Calculated properties

Zn3STe2 [#156], [1-100] axis strained uniaxially by +1%
functional: PBEsol+D3
CBM effective mass: 0.12 m₀

Fe2Pr2O3Se2 [#139]
functional: v2-sregTM
computed Eg: 0.00 eV

Nb2Sn3S3Se7 [P3m1]
functional: r2SCAN+rVV10
atomic volume: 23.7 Å³ per atom

CdTa2 [#139]
functional: PET-OMat-S (machine-learned potential)
remark: without LO-TO splitting
highest phonon wavenumber at q = 0 (without LO–TO splitting): 173 cm-1

Fe2BC [#187]
functional: SevenNet-l3i5 (machine-learned potential)
GH: 184.0 GPa
E_Hill: 468.5 GPa
single-crystal elastic constant C11: 557.7 GPa
single-crystal elastic constant C12: 271.6 GPa
single-crystal elastic constant C13: 203.3 GPa
single-crystal elastic constant C33: 624.0 GPa

Ag3Pt4Ni [#156]
functional: PBEsol
heat of formation: 0.07 eV atom⁻¹

Ag2Ca [#74], under biaxial strain of +2% in the (001) plane, other dimensions fixed
functional: r2SCAN
near-Fermi-level density of states (DOS, window half-width ≈ 0.2 eV): 0.376 states/eV per atom
strain energy per atom: 6.089 meV per atom
half-trace of the in-plane stress tensor (compression negative): 2.061 GPa

Cu6AgNi [#10], pressure: 2.5 GPa
functional: HSE06
atomic volume: 12.3 Å³ per atom

AlFe2Hf [#225], [110] axis strained uniaxially by +2%
functional: LDA
near-Fermi-level density of states (DOS, window half-width ≈ 0.2 eV): 1.169 states/eV per atom
average Fermi velocity: 2.044 10⁵ m/s

CaLaSn4 [F-43m]
functional: MACE-MPA-0 (machine-learned potential)
lowest zone-center optical phonon frequency (negative if imaginary): -29.17 cm-1

Ir2Co3Si5 [#12], [100] axis strained uniaxially by -0.8%
functional: PET-MAD-S 1.6 (machine-learned potential)
strain energy per atom: 0.542 meV per atom
uniaxial stress (tension positive): -1.648 GPa

Mn5PdCo6 [Cmmm]
functional: PBEsol
atomic volume: 11.3 Å³ per atom